Simulation summary

| crystal | case | theory | remark | Ir 4f7/2 core-level binding energy relative to EF (calibrated against one experimental peak) [eV] | Ir 4f7/2 binding energy shift relative to the substrate peak [eV] |
|---|---|---|---|---|---|
| Ir(111), with a quarter layer of O in fcc hollows (2×2) | surface Ir atom (bonded to H, O and 9 Ir; 1.2 Å below the adsorbate-free surface's top heavy atom) beside reacted B2H6 (split into B2H4 (on Ir and O) and 2 × H (on Ir)), coverage 0.98 per nm² | PBEsol ΔSCF on r²SCAN+rVV10 geometries | its lab check passed, but had no case like this; other products may be lower | 60.64 | -0.17 |